Calculated properties

formula; space group; system; functional; remark; result
Ti6Al2O; P-3m1, trigonal; -; DFT-HSE06; -; ΔHf -0.9 eV atom⁻¹
Rb2NaInI4; P2/m, monoclinic; (100) in-plane biaxial strain of -0.75%; DFT-HSE06; -; calculated band gap 3.5 eV
Hg2Zn4S5Se; R3m, rhombohedral; (0001) in-plane biaxial strain of +1%; PET-OMat-S (machine-learned potential); -; lowest optical phonon frequency at Γ (imaginary shown as negative) 23.06 cm-1
PbCrF6; R-3, rhombohedral; -; DFT-r2SCAN; without LO-TO splitting; maximum zone-center phonon frequency (no LO-TO splitting) 605 cm-1
MgZnSi2Sb2P2; C2, monoclinic; -; DFT-PBEsol; -; "aggregate compressional wave velocity VP 5.098 km/s; aggregate shear-wave velocity VS 2.778 km/s; Debye temperature (elastic) 321.5 K"
NiCu; Pm-3m, cubic; -; DFT-r2SCAN; -; "calculated density 9.300 g/cc; average nearest-neighbor distance ⟨dNN⟩ 2.420 Å; unit-cell edge length a 2.795 Å; average distance from the Cu site to its 8 nearest neighbors 2.420 Å"
Cs2KIrH6; Fm-3m, cubic; -; DFT-PBEsol; -; effective mass of electrons 0.83 mₑ
YCuP2; I-4m2, tetragonal; -; DFT-r2SCAN; -; "phonon-induced electrical resistivity parallel to the basal plane at room temperature 87.23 μΩ cm; phonon contribution to the c-axis resistivity at room temperature 86.62 μΩ cm; EPC constant λ 0.814; conduction-electron mean free path at room temperature 3.580 nm"
InAl3Ga2N6; Cm, monoclinic; (001) in-plane biaxial strain of +3%; DFT (LDA); -; calculated minimum direct energy gap 2.033 eV
Li2AlIrO4; P2/m, monoclinic; under biaxial strain of +2% in the (100) plane, other dimensions fixed; DFT-r2SCAN; -; "total energy per atom referenced to zero strain 9.832 meV per atom; average of the two in-plane principal stresses (tension taken as positive) 8.504 GPa"
SrAl2Se4; P4/nbm, tetragonal; -; DFT-r2SCAN; -; ΔHf -1.5 eV atom⁻¹
Hg3PbSe4; P-43m, cubic; -; r2SCAN+rVV10+SOC; -; ΔHf -0.2 eV atom⁻¹
WMo2Cr; F-43m, cubic; (001) in-plane biaxial strain of -2.25%; DFT (LDA); -; "total energy per atom referenced to zero strain 27.39 meV per atom; average of the two in-plane principal stresses (tension taken as positive) -14.22 GPa"
RbGaTe2; I4/mcm; -; WC; -; calculated band gap 0.9 eV
LaMg; Cmcm, orthorhombic; lattice parameters set to LaIn values; SG4; -; "density of electronic states g(E) within roughly 0.2 eV on either side of the Fermi level 2.106 states/eV per atom; mean Fermi velocity ⟨vF⟩ 2.007 10⁵ m/s"
InB4N5; I-4m2, tetragonal; -; SG4; -; ΔHf -0.7 eV atom⁻¹
InAl2NP2; I-4m2, tetragonal; +1.5% [100]/[001] shear strain; DFT-r2SCAN; -; "lowest optical phonon frequency at Γ (imaginary shown as negative) 87.66 cm-1; average κL at room temperature 16.48 W/mK; phonon thermal conductivity κph in the plane normal to c at room temperature 20.42 W/mK; direction-averaged lattice contribution to the thermal conductivity at room temperature with every element isotopically pure 16.51 W/mK"
TaHfMo2P4; Pmm2; -; DFT-r2SCAN; -; bulk resistivity at room temperature 38 μΩ cm
MgCdZn2S4; I-42m, tetragonal; -; DFT-PBEsol; -; "elastic stiffness constant C13 58.61 GPa; elastic stiffness constant C33 92.30 GPa; elastic stiffness constant C44 33.13 GPa; Poisson's ratio νH in the Hill approximation 0.341; aggregate compressional wave velocity VP 5.103 km/s; aggregate shear-wave velocity VS 2.507 km/s"
LiSnAs; R-3m, rhombohedral; (10-10) in-plane biaxial strain of -1%; DFT-r2SCAN; -; (10-10) out-of-plane strain 0.586 %
D019 WCo3; P63/mmc; +3% biaxial strain in the (10-10) plane; DFT-PBEsol; -; "density of electronic states g(E) within roughly 0.2 eV on either side of the Fermi level 0.773 states/eV per atom; spin polarization near the Fermi level -5.70 %; largest single-site spin moment (m_max) 0.381 μ_B; total energy per atom referenced to zero strain 34.46 meV per atom; average of the two in-plane principal stresses (tension taken as positive) 15.77 GPa"
Li2HfZn2In; I4/mmm; -; PET-OMAD-S (machine-learned potential); -; bulk modulus B 54 GPa
BAl3P3As; P3m1; -; GFN1-xTB (tight binding); -; "VRH shear modulus G 35.32 GPa; E_VRH 93.00 GPa; elastic stiffness constant C11 130.0 GPa; elastic stiffness constant C12 68.29 GPa; elastic stiffness constant C13 45.69 GPa; elastic stiffness constant C33 182.8 GPa"
BaSrZnAs2; Cmc21, orthorhombic; lattice parameters set to BaSrZnP2 values; DFT-r2SCAN; -; calculated minimum direct energy gap 0.887 eV
Zr6CoIn2; P-62m, hexagonal; -; SevenNet-l3i5 (machine-learned potential); without LO-TO splitting; maximum zone-center phonon frequency (no LO-TO splitting) 188 cm-1
Ca2Ni; I4/mcm, tetragonal; -; DFT-PBEsol; -; "calculated density 3.102 g/cc; average nearest-neighbor distance ⟨dNN⟩ 2.985 Å; unit-cell edge length a 7.004 Å; c 6.061 Å; average distance from the Ni site to its 10 nearest neighbors 2.994 Å"
YSi2; P6/mmm, hexagonal; +1.6% uniaxial strain parallel to [0001]; DFT-PBEsol; without LO-TO splitting; maximum zone-center phonon frequency (no LO-TO splitting) 423 cm-1
SiP; P-3m1, trigonal; under biaxial strain of +1% in the (0001) plane, other dimensions fixed; r2SCAN+D3(BJ); -; "total energy per atom referenced to zero strain 2.731 meV per atom; average of the two in-plane principal stresses (tension taken as positive) 2.143 GPa"
Hg4S3Te; R3m; -; PET-OMAD-S (machine-learned potential); -; atomic volume 27 Å³/atom
ZrW2Mo2C5; P3m1; -; DFT-r2SCAN; -; density of electronic states g(E) within roughly 0.2 eV on either side of the Fermi level 0.354 states/eV per atom
SrGeNb2O8; C2/m, monoclinic; -; HSE12s; -; calculated minimum direct energy gap 6.269 eV
ZnGe3O4; Pmm2, orthorhombic; -; r2SCAN+rVV10; without LO-TO splitting; maximum zone-center phonon frequency (no LO-TO splitting) 565 cm-1